DFT-r2SCAN gives the (3-2-12) facet of TaMn2Fe6 (R-3) a γ_surf of 2.39 J/m^2.